Computed values

r2SCAN+U run on Mn3WO6 (R-3) finished: B0 = 138 GPa
DFT (PBEsol) run on Hf₂GaN (P6₃/mmc, no. 194) finished: B0 = 172 GPa
r2SCAN+rVV10 run on InTaS2 (P-6m2) finished: B0 = 63 GPa
DFT (r2SCAN) run on MgV₃O₉ (C2/c, no. 15) finished: B0 = 28 GPa
r2SCAN+rVV10 run on La₄AgO₇ (C2/m, no. 12) finished: B0 = 124 GPa
DFT (r2SCAN) run on NbPt₆Cd (P4/mmm, no. 123) finished: B0 = 235 GPa
DFT (r2SCAN) run on Bi3Ga5O12 (Ia-3d) finished: B0 = 163 GPa
DFT (r2SCAN) run on Fe₅Ni₃ (Cmmm, no. 65) finished: B0 = 180 GPa